Computed values

r²SCAN+rVV10 run on freestanding (-111)-oriented monoclinic HfO2 (P21/c) thin film with a thickness of 5 cation layers, with 1 × (O replaced by 2 Cl) on each face per 44 Å² cell (remark: not checked against measurements) finished: mean bond length in cation layer 1 (counted from the surface, mean of both faces) = 2.170 Å, mean bond length in cation layer 2 (counted from the surface, mean of both faces) = 2.125 Å, mean bond length in cation layer 3 (counted from the surface, mean of both faces) = 2.124 Å